chalcopyrite GaInP2 (I-42d), Ga_i center, growth conditions giving the lowest defect formation energy | r2SCAN with HSE06 band edges (remark: further charges may be stable) | formation energy with Fermi level in mid gap: 3.07 eV
Ca2O7V2 (C2/m), H_i center, growth conditions giving the lowest defect formation energy | r2SCAN with HSE06 band edges | formation energy with Fermi level in mid gap: 0.11 eV